r2SCAN+rVV10 run on Tb3P2S [Immm] finished: shear modulus μ = 68 GPa, elastic modulus = 165 GPa
DFT (r2SCAN) run on ScNi3Ga2 [#194] finished: shear modulus μ = 71 GPa, elastic modulus = 183 GPa
r2SCAN+rVV10 run on Cu3TiS4 [#121] finished: shear modulus μ = 13 GPa, elastic modulus = 38 GPa
r2SCAN+U run on vanadium trioxide [#73] finished: shear modulus μ = 87 GPa, elastic modulus = 230 GPa; vs lab value: V2O3 (α-Al2O3 type (trigonal), R-3c): shear modulus = 81.2 GPa (single crystal, 298 K, Hill average, ultrasonic pulse)
DFT (r2SCAN) run on BaLa2PdO5 [P4/mbm] finished: shear modulus μ = 52 GPa, elastic modulus = 137 GPa
r2SCAN+rVV10 run on La2AlSb4 [#115] finished: shear modulus μ = 34 GPa, elastic modulus = 85 GPa
r2SCAN+D4 run on AgGaP2S6 [#5] finished: shear modulus μ = 18 GPa, elastic modulus = 46 GPa
DFT (r2SCAN) run on ZrCoAs [#62] finished: shear modulus μ = 95 GPa, elastic modulus = 239 GPa
r2SCAN+rVV10 run on Ag12Zn11In12WSe36 [#8] finished: shear modulus μ = 16 GPa, elastic modulus = 44 GPa
r2SCAN+rVV10 run on gallia [#9] finished: shear modulus μ = 26 GPa, elastic modulus = 67 GPa; vs lab value: Ga2O3 (β, C2/m): shear modulus = 88 GPa (Voigt average from measured single-crystal stiffnesses), Young's modulus = 228 GPa (Voigt average from measured single-crystal stiffnesses)
r2SCAN+rVV10 run on Hg3BeTe4 [#215] finished: shear modulus μ = 17 GPa, elastic modulus = 46 GPa
r2SCAN+rVV10 run on Co3Al2B2 [#65] finished: shear modulus μ = 127 GPa, elastic modulus = 316 GPa
r2SCAN+U run on Al7W8MoO32 [#8] finished: shear modulus μ = 113 GPa, elastic modulus = 292 GPa
r2SCAN+rVV10 run on K2AuAsS4 [#11] finished: shear modulus μ = 10 GPa, elastic modulus = 25 GPa
DFT (r2SCAN) run on TiRh2Be [#225] finished: shear modulus μ = 108 GPa, elastic modulus = 278 GPa
r2SCAN+rVV10 run on Y2Bi2O [C2/m] finished: shear modulus μ = 30 GPa, elastic modulus = 78 GPa
r2SCAN+rVV10 run on BiIn3Te2 [#156] finished: shear modulus μ = 14 GPa, elastic modulus = 35 GPa
DFT (r2SCAN) run on ZnBeS2 [#160] finished: shear modulus μ = 47 GPa, elastic modulus = 119 GPa
r2SCAN+U run on Mg2NiIrO6 [#146] finished: shear modulus μ = 83 GPa, elastic modulus = 213 GPa
DFT-PBEsol run on double perovskite barium magnesium tungstate [#225] finished: shear modulus μ = 81 GPa, elastic modulus = 203 GPa
r2SCAN+rVV10 run on CsTl4Bi2 [#65] finished: shear modulus μ = 7 GPa, elastic modulus = 19 GPa
r2SCAN+rVV10 run on CuAlTeSe [#9] finished: shear modulus μ = 29 GPa, elastic modulus = 76 GPa
DFT (r2SCAN) run on TaPt8 [#139] finished: shear modulus μ = 89 GPa, elastic modulus = 241 GPa
r2SCAN+rVV10 run on Sb2AsSe [#8] finished: shear modulus μ = 15 GPa, elastic modulus = 40 GPa
r2SCAN+rVV10 run on Y5BTe4 [I4/m] finished: shear modulus μ = 39 GPa, elastic modulus = 97 GPa
r2SCAN+rVV10 run on D03 TaW3 finished: shear modulus μ = 132 GPa, elastic modulus = 345 GPa
r2SCAN+rVV10 run on Hf2Te [C2/m] finished: shear modulus μ = 44 GPa, elastic modulus = 113 GPa
DFT (r2SCAN) run on Zr2Ge3 [#71] finished: shear modulus μ = 77 GPa, elastic modulus = 190 GPa
r2SCAN+rVV10 run on RbBa2Sb5 [#36] finished: shear modulus μ = 14 GPa, elastic modulus = 35 GPa
r2SCAN+rVV10 run on OsZn16Sn15Sb16P16 [#1] finished: shear modulus μ = 34 GPa, elastic modulus = 86 GPa
DFT-PBEsol run on Ca16Zr15WO48 [#2] finished: shear modulus μ = 87 GPa, elastic modulus = 221 GPa
DFT (r2SCAN) run on Cu2SnTeS2 [#36] finished: shear modulus μ = 26 GPa, elastic modulus = 69 GPa